Simulation summary

Si(100)-(2×1):H,NH$_2$ (one of each per dimer, NH$_2$ at the same end of every dimer in a row), band of the symmetric N-H stretch of weakly hydrogen-bonded NH2 bonded to Si (one mode per cell) at the reacting site after the step N-H* + MoO2Cl2 → N-MoO2Cl* + HCl, slab model with a cell area of 1.2 nm²
functional: r2SCAN+rVV10
remark: the product may have lower forms; rough for a hydrogen-bonded group
anharmonic vibrational frequency in the Morse approximation: 3346 cm-1